Calculations on I substituting for Te in Cu2HgSnTe4 [I-42m] (1 in 16) with optB88-vdW (remark: doubtful: it includes the strain energy of another functional's geometry) yield a substitution energy of -0.31 eV.

Calculations on the (001) facet of Au2Cu13 [P-1] (11.0 Å film) with HSE06 yield a mean density of states in a window of roughly ±0.2 eV centred on E_F of 0.260 states/eV per atom.

With r2SCAN, we obtain for the (110) facet of YAg8 [I4/mmm] (12.4 Å film) a mean density of states in a window of roughly ±0.2 eV centred on E_F of 0.432 states/eV per atom.

With LDA, we obtain for Mg_Ge (4-fold site) in titanite-type CaGe2O5 [C2/c] (12.5% Mg) a M_tot per cell of 2 μ_B and a maximum local spin moment of 0.517 μ_B.

With PBEsol, we obtain for Va_Zr (q = 0) in LiZrNiIn [F-43m] (32-atom cell, from the pure elements) a formation energy of 1.98 eV.

Calculations on W_Mo (q = 0) (site 1 of 2) in a sheet of ordered W0.6Mo0.4S2 (30-atom cell, from the pure elements) with r²SCAN+rVV10 yield a formation energy of 0.23 eV.

Calculations on Ge_Si (5-fold site) in ordered CaPd2Sn0.5Si1.5 [P-4m2] (1 in 12) with r2SCAN yield a lattice parameter along the a axis of 4.235 Å, a unit-cell parameter c of 10.39 Å, a mean distance between the dopant and its 5 nearest neighbours of 2.524 Å and a lattice volume change on a per-atom basis of 0.445 %.

With SOGGA, we obtain for the (001) facet of Sr2Sn [Pnma] (20.0 Å film) an electron affinity (EA) of 2.36 eV.

With r2SCAN, we obtain for the (101) facet of Y3Ni2Zn [P4/mmm] (6.5 Å film) a mean nearest-neighbour distance of 2.734 Å, a vertical distance between the film's topmost and bottommost nuclei of 5.372 Å and a shortest interatomic distance of 2.602 Å.

With r²SCAN+rVV10, we obtain for Va_Mo (q = 0) in filled beta-Mn-type Mo3Ni2N (24-atom cell, from the pure elements) (remark: doubtful: it includes the strain energy of another functional's geometry) a formation energy of 2.74 eV.

With PBEsol, we obtain for the (11-20) surface of LaCrAs2 [R-3m] (4.0 Å film) a mean density of states in a window of roughly ±0.2 eV centred on E_F of 0.577 states/eV per atom, a spin polarisation of the electronic states near the Fermi level of 91.85 % and a maximum local spin moment of 2.809 μ_B.

With HSE06, we obtain for the (11-20) facet of ZrNb2WN4 [P3m1] (4.5 Å film) a mean density of states in a window of roughly ±0.2 eV centred on E_F of 0.411 states/eV per atom.

With HSE06, we obtain for the (101) facet of Ti4CoSn [P4/mcc] (6.0 Å film) a WF of 3.98 eV.

Calculations on Ag3InSn2 [Cmcm] with PET-MAD-S 1.6 (machine-learned potential) yield a minimum optical phonon frequency ω_min at the Γ point (imaginary modes negative) of 30.65 1/cm.

With BEEF-vdW, we obtain for LiAgPbMnCl6 [R3] a ΔE_f of -1.29 eV/atom.

With HSE06, we obtain for Fe_Ru in Sc3RuAl2 [P4/mmm] (1 in 4) a mean density of states in a window of roughly ±0.4 eV centred on E_F of 0.275 states/eV per atom.